- HfNbN2 [P-1, #2]: AM05 density of states within about 0.4 eV of the Fermi energy 0.253 states/eV per atom
- GeSiCSn [P3m1, #156]: SCAN density of states within about 0.4 eV of the Fermi energy 0.310 states/eV per atom
- Ta3VO8 [P2/m, #10], under biaxial strain of +2% in the (001) plane: r2SCAN (remark: doubtful: the cell isn't fully relaxed) density of states within about 0.4 eV of the Fermi energy 0.376 states/eV per atom, spin polarization P close to the Fermi level 48.85 %, maximum site-projected spin moment 2.377 μB, strain-induced change in total energy 5.625 meV atom⁻¹, mean in-plane stress (negative in compression) 3.910 GPa
- CoNi7Al8 [Pmmm, #47], under biaxial strain of +0.5% in the (001) plane: PBE density of states within about 0.4 eV of the Fermi energy 0.470 states/eV per atom, spin polarization P close to the Fermi level -2.91 %, maximum site-projected spin moment 0.519 μB, strain-induced change in total energy 0.267 meV atom⁻¹, mean in-plane stress (negative in compression) 0.889 GPa
- Ta3WSi2 [C2, #5], +2.4% shear deformation between [001] and [010]: PBE density of states within about 0.4 eV of the Fermi energy 0.634 states/eV per atom, strain-induced change in total energy 3.248 meV atom⁻¹, tangential stress 2.790 GPa
- Li4MnCo3O8 [R-3m, #166], under biaxial strain of -3% in the (0001) plane: PBEsol (remark: doubtful) density of states within about 0.4 eV of the Fermi energy 0.285 states/eV per atom
- δ-molybdenum mononitride [P63mc, #186], under biaxial strain of +1% in the (0001) plane: BLYP (remark: doubtful: the average over energy may be far from the value at the Fermi level itself, and can even change the other way) density of states within about 0.4 eV of the Fermi energy 0.399 states/eV per atom
- CuCdZn4O6 [Cm, #8]: r2SCAN density of states within about 0.4 eV of the Fermi energy 0.171 states/eV per atom, spin polarization P close to the Fermi level -91.83 %, maximum site-projected spin moment 0.632 μB
- Fe2PBr [P4mm], no spin: r2SCAN density of states within about 0.4 eV of the Fermi energy 0.799 states/eV per atom
- Ru3O [P-31c, #163], using the Mo3O cell parameters: PBE density of states within about 0.4 eV of the Fermi energy 1.026 states/eV per atom
- Cd6SeTe5 [Cmmm, #65]: LDA density of states within about 0.4 eV of the Fermi energy 0.468 states/eV per atom
- Ru5Si3 [Pbam, #55]: LDA density of states within about 0.4 eV of the Fermi energy 0.711 states/eV per atom